Calculated properties

AlPtSr<sub>2</sub> (R3m) was studied in HSE06, where its electronic DOS in a window of about ±0.2 eV centered on the Fermi energy equals 0.665 states/eV per atom and its Fermi-surface average of v<sub>F</sub> equals 5.310 10⁵ m/s. HfNbZn<sub>6</sub> (P4/mmm) was studied in optB86b-vdW, where its electronic DOS in a window of about ±0.2 eV centered on the Fermi energy equals 0.497 states/eV per atom. ordered AlSb<sub>0.5</sub>As<sub>0.5</sub> (P4/mmm) was studied in PBEsol, where its electronic DOS in a window of about ±0.2 eV centered on the Fermi energy equals 0.517 states/eV per atom and its Fermi-surface average of v<sub>F</sub> equals 6.294 10⁵ m/s. ZrRh2Li (P4/mmm) (+1.2% shear strain between [110] and [001]) was studied in r²SCAN, where its electronic DOS in a window of about ±0.2 eV centered on the Fermi energy equals 0.434 states/eV per atom, its Fermi-surface average of v<sub>F</sub> equals 5.329 10⁵ m/s, its strain energy equals 0.441 meV atom⁻¹ and its shear stress equals 0.792 GPa. Within HISS, AlHf<sub>2</sub>Nb (P4/mmm) is found to have an electronic DOS in a window of about ±0.2 eV centered on the Fermi energy of 0.771 states/eV per atom and a Fermi-surface average of v<sub>F</sub> of 3.236 10⁵ m/s. Al<sub>4</sub>CuMo<sub>3</sub> (P4/mmm) was studied in AM05, where its electronic DOS in a window of about ±0.2 eV centered on the Fermi energy equals 0.633 states/eV per atom. AlNTa (P4/nmm) was studied in LDA, where its electronic DOS in a window of about ±0.2 eV centered on the Fermi energy equals 0.356 states/eV per atom. Al<sub>2</sub>BaSn<sub>3</sub> (P6/mmm) (with the lattice vectors of BaGa<sub>2</sub>Sn<sub>3</sub>) was studied in r²SCAN (remark: doubtful), where its electronic DOS in a window of about ±0.2 eV centered on the Fermi energy equals 0.449 states/eV per atom. As<sub>2</sub>HfSi<sub>2</sub>Zr (P4mm) (with the lattice vectors of HfZrGe<sub>2</sub>As<sub>2</sub>) was studied in r²SCAN (remark: doubtful), where its electronic DOS in a window of about ±0.2 eV centered on the Fermi energy equals 0.331 states/eV per atom. Within HSE06, AuTiZn<sub>2</sub> (Fm-3m) is found to have an electronic DOS in a window of about ±0.2 eV centered on the Fermi energy of 0.552 states/eV per atom, a Fermi-surface average of v<sub>F</sub> of 3.863 10⁵ m/s, an isotropic shear modulus μ (Hill approximation) of 33.33 GPa, a VRH Young's modulus of 92.06 GPa, an elastic constant C<sub>11</sub> of 146.1 GPa and an elastic constant C<sub>12</sub> of 120.5 GPa. Within TPSS, CdPb<sub>2</sub>SnTe<sub>4</sub> (P4mm) is found to have an electronic DOS in a window of about ±0.2 eV centered on the Fermi energy of 0.088 states/eV per atom. Within HSE06, As<sub>2</sub>AuGe (C2/m) (external pressure of 10 GPa) is found to have an electronic DOS in a window of about ±0.2 eV centered on the Fermi energy of 0.266 states/eV per atom and a Fermi-surface average of v<sub>F</sub> of 10.65 10⁵ m/s. AuZnZr<sub>2</sub> (P4mm) was studied in AM05, where its electronic DOS in a window of about ±0.2 eV centered on the Fermi energy equals 0.402 states/eV per atom and its Fermi-surface average of v<sub>F</sub> equals 4.857 10⁵ m/s. GeTa<sub>2</sub> (I4/mcm) was studied in mBEEF, where its electronic DOS in a window of about ±0.2 eV centered on the Fermi energy equals 0.550 states/eV per atom. Within optB86b-vdW+SOC, BiMnRu<sub>2</sub> (Fm-3m) (with the lattice vectors of MnRu<sub>2</sub>Sb) is found to have an electronic DOS in a window of about ±0.2 eV centered on the Fermi energy of 0.709 states/eV per atom, a highest spin moment of any atom of 3.416 μ_B and a maximum absolute local orbital moment of 0.045 μ_B. Ti2NSb (R3m) was studied in HSE12, where its electronic DOS in a window of about ±0.2 eV centered on the Fermi energy equals 0.291 states/eV per atom and its Fermi-surface average of v<sub>F</sub> equals 6.488 10⁵ m/s.